Computed values

PBE0-D3(BJ)//ωB97X-D3(BJ) gives the vapor-phase exchange reaction [Zr(N(CH<sub>3</sub>)<sub>2</sub>)4] + BH<sub>3</sub> → [ZrH(N(CH<sub>3</sub>)<sub>2</sub>)3] + BH<sub>2</sub>N(CH<sub>3</sub>)<sub>2</sub> (remark: not checked against measurements) a molar reaction enthalpy Δ<sub>r</sub>H at T = 298 K of -76.0 kJ/mol.
PBE0-D3(BJ)//ωB97X-D3(BJ) gives the gas-phase protolysis Ti(N(CH3)2)2Cl2 + HCOOH → Ti(N(CH3)2)(HCOO)Cl2 + HN(CH3)2 (remark: the same calculation in ωB97M-V missed its lab check on transition metals' reaction enthalpies) a molar reaction enthalpy Δ<sub>r</sub>H at T = 298 K of -32.7 kJ/mol.
PW6B95-D3(BJ)//ωB97X-D3(BJ) predicts that the gas-phase ligand exchange Cp2WH2 + BCl<sub>3</sub> → Cp2W(H)Cl + BHCl<sub>2</sub> (remark: not checked against measurements) has a molar reaction enthalpy Δ<sub>r</sub>H at T = 298 K of 3.6 kJ/mol.
r2SCAN-D4//ωB97X-D3(BJ) predicts that the ligand redistribution WH(CH<sub>3</sub>)<sub>5</sub>(g) + BH<sub>3</sub>(g) → WH<sub>2</sub>(CH<sub>3</sub>)<sub>4</sub>(g) + BH<sub>2</sub>CH<sub>3</sub>(g) (remark: not checked against measurements) has a molar reaction enthalpy Δ<sub>r</sub>H at T = 298 K of -66.6 kJ/mol.
r2SCAN-D4//ωB97X-D3(BJ) gives the gas-phase ligand exchange TaH2F3 + BH3 → TaH3F2 + BH2F (remark: not checked against measurements) a molar reaction enthalpy Δ<sub>r</sub>H at T = 298 K of 29.8 kJ/mol.
PBE0-D3(BJ)//ωB97X-D3(BJ) gives the gas-phase addition MoO2(acac)2 + Si2H6 → Mo(SiH3O)2(acac)2 (acac: acetylacetonate) (remark: not checked against measurements) a molar reaction enthalpy Δ<sub>r</sub>H at T = 298 K of -220.2 kJ/mol.
PW6B95-D3(BJ)//ωB97X-D3(BJ) gives the gas-phase proton-transfer reaction TiH<sub>3</sub>I + H<sub>2</sub> → TiH<sub>4</sub> + HI (remark: the same calculation in ωB97M-V missed its lab check on transition metals' reaction enthalpies) a molar reaction enthalpy Δ<sub>r</sub>H at T = 298 K of 189.0 kJ/mol.
PW6B95-D3(BJ)//ωB97X-D3(BJ) predicts that the gas-phase protolysis Pt(CH2CHCH2)2 + CH3C(O)OH → Pt(CH2CHCH2)(CH3C(O)O) + CH3CHCH2 (remark: the same calculation in ωB97M-V missed its lab check on transition metals' reaction enthalpies) has a molar reaction enthalpy Δ<sub>r</sub>H at T = 298 K of -10.3 kJ/mol.
PBE0-D3(BJ)//ωB97X-D3(BJ) gives the gas-phase oxygen transfer Ir(Me-amd)(CO) + N2O → IrO(Me-amd)(CO) + N2 (Me-amd: N,N'-dimethylacetamidinate) (remark: the same calculation in ωB97M-V missed its lab check on transition metals' reaction enthalpies; strong spin-orbit coupling is left out) a molar reaction enthalpy Δ<sub>r</sub>H at T = 298 K of -197.8 kJ/mol.
r2SCAN-D4//ωB97X-D3(BJ) predicts that the gas-phase protolysis SnCl4 + CH3CH(CH3)OH → Sn(CH3CH(CH3)O)Cl3 + HCl has a molar reaction enthalpy Δ<sub>r</sub>H at T = 298 K of 43.0 kJ/mol.
CCSD(T)//ωB97X-D3(BJ) gives the gas-phase insertion RuOF4 + SiF2 → RuO(SiF3)F3 (remark: the same calculation in ωB97M-V missed its lab check on transition metals' reaction enthalpies; a species has a lower, rearranged form) a molar reaction enthalpy Δ<sub>r</sub>H at T = 298 K of -366.2 kJ/mol.
ωB97M-V//ωB97X-D3(BJ) predicts that the gas-phase protolysis Cu(dmap)2 + H2O2 → Cu(dmap)(OOH) + Hdmap (Hdmap: 1-dimethylamino-2-propanol, dmap: 1-dimethylamino-2-propoxide) (remark: this method missed its lab check on transition metals' reaction enthalpies) has a molar reaction enthalpy Δ<sub>r</sub>H at T = 298 K of 66.4 kJ/mol, a reaction free energy ΔG at 100 °C and 1 bar of 48.3 kJ/mol, a reaction free energy ΔG at 200 °C and 1 bar of 43.6 kJ/mol, a reaction free energy ΔG at 300 °C and 1 bar of 38.9 kJ/mol and a reaction free energy ΔG at 400 °C and 1 bar of 34.2 kJ/mol.
PW6B95-D3(BJ)//ωB97X-D3(BJ) predicts that the ligand redistribution RuOF<sub>4</sub>(g) + SiH<sub>2</sub>Cl<sub>2</sub>(g) → RuOClF<sub>3</sub>(g) + SiH<sub>2</sub>ClF(g) (remark: not checked against measurements) has a molar reaction enthalpy Δ<sub>r</sub>H at T = 298 K of -86.9 kJ/mol.
ωB97M-V//ωB97X-D3(BJ) gives the gas-phase protolysis Pt(CH3)2CpCl + HCl → Pt(CH3)CpCl2 + CH4 (remark: this method missed its lab check on transition metals' reaction enthalpies) a molar reaction enthalpy Δ<sub>r</sub>H at T = 298 K of -45.6 kJ/mol, a reaction free energy ΔG at 100 °C and 1 bar of -42.5 kJ/mol, a reaction free energy ΔG at 200 °C and 1 bar of -41.8 kJ/mol, a reaction free energy ΔG at 300 °C and 1 bar of -40.9 kJ/mol and a reaction free energy ΔG at 400 °C and 1 bar of -39.9 kJ/mol.
r2SCAN-D4//ωB97X-D3(BJ) gives the ligand redistribution ZrF<sub>4</sub>(g) + SiCl<sub>4</sub>(g) → ZrClF<sub>3</sub>(g) + SiCl<sub>3</sub>F(g) (remark: not checked against measurements) a molar reaction enthalpy Δ<sub>r</sub>H at T = 298 K of -31.1 kJ/mol.
PW6B95-D3(BJ)//ωB97X-D3(BJ) predicts that the gas-phase abstraction Rh(MeCp)(chd) + H → Rh(cyclo[CH2CHCHCHCHCH])(MeCp) + H2 (chd: 1,3-cyclohexadiene) (remark: the same calculation in ωB97M-V missed its lab check on transition metals' reaction enthalpies) has a molar reaction enthalpy Δ<sub>r</sub>H at T = 298 K of -97.6 kJ/mol.
PW6B95-D3(BJ)//ωB97X-D3(BJ) predicts that the gas-phase abstraction B(CH3)3 + OH → B(CH2)(CH3)2 + H2O has a molar reaction enthalpy Δ<sub>r</sub>H at T = 298 K of -87.8 kJ/mol.
PW6B95-D3(BJ)//ωB97X-D3(BJ) predicts that the bimolecular gas-phase abstraction step GeH<sub>3</sub> + MoO<sub>2</sub>Cl<sub>2</sub> → GeH<sub>3</sub>Cl + MoO<sub>2</sub>Cl (remark: the same calculation in ωB97M-V missed its lab check on transition metals' reaction enthalpies) has a molar reaction enthalpy Δ<sub>r</sub>H at T = 298 K of 0.7 kJ/mol.
r2SCAN-D4//ωB97X-D3(BJ) gives the gas-phase reaction RuOF4 + (CH3)2NNH2 → RuO(CH3N(CH3)NH)F3 + HF (remark: the same calculation in ωB97M-V missed its lab check on transition metals' reaction enthalpies; spin-contaminated) a molar reaction enthalpy Δ<sub>r</sub>H at T = 298 K of -131.3 kJ/mol.
PW6B95-D3(BJ)//ωB97X-D3(BJ) predicts that the gas-phase ligand exchange Ru(acac)2(CO)2 + AlH3 → RuH(acac)(CO)2 + AlH2(acac) (acac: acetylacetonate) (remark: not checked against measurements) has a molar reaction enthalpy Δ<sub>r</sub>H at T = 298 K of -203.7 kJ/mol.
CCSD(T)//ωB97X-D3(BJ) gives the ligand redistribution Ta(CH<sub>3</sub>)<sub>2</sub>Cl<sub>3</sub>(g) + Al(CH<sub>3</sub>)<sub>3</sub>(g) → Ta(CH<sub>3</sub>)<sub>3</sub>Cl<sub>2</sub>(g) + Al(CH<sub>3</sub>)<sub>2</sub>Cl(g) (remark: not checked against measurements) a molar reaction enthalpy Δ<sub>r</sub>H at T = 298 K of -19.7 kJ/mol.
ωB97M-V//ωB97X-D3(BJ) predicts that the gas-phase protolysis HfCl4 + PH3 → Hf(PH2)Cl3 + HCl (remark: this method missed its lab check on transition metals' reaction enthalpies) has a molar reaction enthalpy Δ<sub>r</sub>H at T = 298 K of 144.7 kJ/mol, a reaction free energy ΔG at 100 °C and 1 bar of 136.8 kJ/mol, a reaction free energy ΔG at 200 °C and 1 bar of 134.6 kJ/mol, a reaction free energy ΔG at 300 °C and 1 bar of 132.2 kJ/mol and a reaction free energy ΔG at 400 °C and 1 bar of 129.7 kJ/mol.
ωB97M-V//ωB97X-D3(BJ) predicts that the gas-phase abstraction Cu(acac)2 + Cl → Cu(CH<sub>3</sub>C(O)CHC(CH<sub>2</sub>)O)(acac) + HCl (acac: acetylacetonate) (remark: this method missed its lab check on transition metals' reaction enthalpies) has a molar reaction enthalpy Δ<sub>r</sub>H at T = 298 K of -35.3 kJ/mol, a reaction free energy ΔG at 100 °C and 1 bar of -45.8 kJ/mol, a reaction free energy ΔG at 200 °C and 1 bar of -49.0 kJ/mol, a reaction free energy ΔG at 300 °C and 1 bar of -52.4 kJ/mol and a reaction free energy ΔG at 400 °C and 1 bar of -55.8 kJ/mol.
ωB97M-V//ωB97X-D3(BJ) gives the abstraction reaction SiH(CH<sub>3</sub>)<sub>3</sub> + Br → Si(CH<sub>3</sub>)<sub>3</sub> + HBr in the gas phase a molar reaction enthalpy Δ<sub>r</sub>H at T = 298 K of 41.6 kJ/mol, a reaction free energy ΔG at 100 °C and 1 bar of 30.6 kJ/mol, a reaction free energy ΔG at 200 °C and 1 bar of 27.7 kJ/mol, a reaction free energy ΔG at 300 °C and 1 bar of 24.8 kJ/mol and a reaction free energy ΔG at 400 °C and 1 bar of 22.0 kJ/mol.
ωB97M-V//ωB97X-D3(BJ) gives the gas-phase reaction HfCp2Cl2 + SiH(OSiH3)3 → HfHCpCl2 + Si(OSiH3)3(cyclo[CHCHCHCHCH]) (second reactant: a molecular model of a hydride; surface modeled: silica) (remark: not checked against measurements) a molar reaction enthalpy Δ<sub>r</sub>H at T = 298 K of 138.6 kJ/mol, a reaction free energy ΔG at 100 °C and 1 bar of 131.1 kJ/mol, a reaction free energy ΔG at 200 °C and 1 bar of 129.2 kJ/mol, a reaction free energy ΔG at 300 °C and 1 bar of 127.4 kJ/mol and a reaction free energy ΔG at 400 °C and 1 bar of 125.5 kJ/mol.
PBE0-D3(BJ)//ωB97X-D3(BJ) predicts that the gas-phase ligand exchange MnCp2 + Al(CH3)3 → Mn(CH3)Cp + Al(CH3)2Cp (remark: not checked against measurements; a ground state's spin is unsure) has a molar reaction enthalpy Δ<sub>r</sub>H at T = 298 K of 48.9 kJ/mol.
PW6B95-D3(BJ)//ωB97X-D3(BJ) predicts that the ligand redistribution NiCl<sub>2</sub>(g) + Zn(C<sub>2</sub>H<sub>5</sub>)<sub>2</sub>(g) → Ni(C<sub>2</sub>H<sub>5</sub>)Cl(g) + Zn(C<sub>2</sub>H<sub>5</sub>)Cl(g) (remark: not checked against measurements) has a molar reaction enthalpy Δ<sub>r</sub>H at T = 298 K of -20.9 kJ/mol.
PBE0-D3(BJ)//ωB97X-D3(BJ) predicts that the bimolecular gas-phase abstraction step SiCl<sub>3</sub> + ReCl<sub>5</sub> → SiCl<sub>4</sub> + ReCl<sub>4</sub> (remark: the same calculation in ωB97M-V missed its lab check on transition metals' reaction enthalpies; strong spin-orbit coupling is left out) has a molar reaction enthalpy Δ<sub>r</sub>H at T = 298 K of -181.4 kJ/mol.
PW6B95-D3(BJ)//ωB97X-D3(BJ) gives the gas-phase ligand exchange Ni(acac)2 + SiH3N(CH3)2 → Ni(N(CH3)2)(acac) + SiH3OC(CH3)(CHC(CH3)(O)) (acac: acetylacetonate) (remark: not checked against measurements; a ground state's spin is unsure) a molar reaction enthalpy Δ<sub>r</sub>H at T = 298 K of 112.5 kJ/mol.
ωB97M-V//ωB97X-D3(BJ) predicts that the abstraction reaction Al(C<sub>2</sub>H<sub>5</sub>)<sub>3</sub> + O → Al(CH<sub>3</sub>CH)(C<sub>2</sub>H<sub>5</sub>)<sub>2</sub> + OH in the gas phase has a molar reaction enthalpy Δ<sub>r</sub>H at T = 298 K of -43.9 kJ/mol, a reaction free energy ΔG at 100 °C and 1 bar of -56.2 kJ/mol, a reaction free energy ΔG at 200 °C and 1 bar of -59.8 kJ/mol, a reaction free energy ΔG at 300 °C and 1 bar of -63.5 kJ/mol and a reaction free energy ΔG at 400 °C and 1 bar of -67.2 kJ/mol.
PW6B95-D3(BJ)//ωB97X-D3(BJ) predicts that the gas-phase oxidative addition of CH3CH2I to IrCl3 to form Ir(C2H5)Cl3I (remark: the same calculation in ωB97M-V missed its lab check on transition metals' reaction enthalpies; strong spin-orbit coupling is left out; the path may end in a higher isomer of the product) has a molar reaction enthalpy Δ<sub>r</sub>H at T = 298 K of -90.1 kJ/mol.
PW6B95-D3(BJ)//ωB97X-D3(BJ) predicts that the protonolysis reaction Ti(CH3)Cl3 + (CH3)2NNH2 → Ti(CH3N(CH3)NH)(CH3)Cl2 + HCl in the gas phase (remark: the same calculation in ωB97M-V missed its lab check on transition metals' reaction enthalpies) has a molar reaction enthalpy Δ<sub>r</sub>H at T = 298 K of 15.5 kJ/mol.